DFT results

Within DFT (r2SCAN), HfIrPt$_2$ in R$\bar{3}$m, no. 166 is found to have an atomic volume of 15.8 Å3/atom.